DFT results

TlHCl4 [C2/c] by r2SCAN + SOC => VB spin splitting 0.00 meV, linear-in-k valence-band spin-splitting parameter 0.00 eV Å, conduction-band spin splitting 0.00 meV, conduction-band spin-splitting constant α 0.00 eV Å
RbNb3O6(TeO3)2 [Pbcm] by r2SCAN shifted to the HSE06 gap => E_onset (direct absorption, α = 1/μm) 4.19 eV, calculated absorption edge offset above Eg 0.33 eV, E_onset (direct absorption, α = 10/μm) 4.73 eV, α at 589 nm (direct transitions only) 0.00 per μm, photovoltaic efficiency limit of a 0.5 μm film from direct optical transitions 0.0 %